{"formula": "F-decorated N dangling bond at an Si–N–Si site close to the Si₄O₅N₂-on-Si(001) interface", "case": "3.7 Å deep in a-Si₄O₅N₂, measured from interface 2", "xc": "DFT-r2SCAN", "remark": "one site in one model; shallow levels aren't counted; a lower structure may be missing", "stable charge state throughout the Si band gap [e]": 0.00}
{"formula": "Cl-decorated •Si≡Si_3 center in the near-interface region of a HfO₂/Si(001) stack", "case": "0.7 Å deep in Si, interface 2, bottom Si(001)/HfO₂ interface", "xc": "HISS", "remark": "one site in one model; shallow levels aren't counted; a lower structure may be missing; the passivant also bonds to other atoms", "stable charge state throughout the Si band gap [e]": 0.00}
{"formula": "SiO2 on Si(001) under 1.5% biaxial tension", "case": "Si dangling bond (backed by three Si, a model of the Pb1 centre) near the interface, at a depth of 1.1 Å in the Si from interface 1", "xc": "DFT-r2SCAN", "remark": "one site in one model; shallow levels aren't counted", "stable charge state throughout the Si band gap [e]": 0.00}
{"formula": "Si dangling bond (backed by two Si and one O) with As in place of the Si near the interface of HfO2/SiO2 on Si(001)", "case": "0.6 Å below the upper SiO₂/Si(001) interface (interface 1), in the Si", "xc": "DFT-r2SCAN", "remark": "one site in one model; shallow levels aren't counted", "stable charge state throughout the Si band gap [e]": 0.00}
{"formula": "nitrogen vacancy (V_N) in the vicinity of the Si₂N₂O/Si(001) interface", "case": "0.7 Å deep in the a-Si₂N₂O layer measured from interface 2, bonded to 3 Si", "xc": "DFT-r2SCAN", "remark": "one site in one model; shallow levels aren't counted; the defect moves or rebonds away from this site", "stable charge state throughout the Si band gap [e]": 1}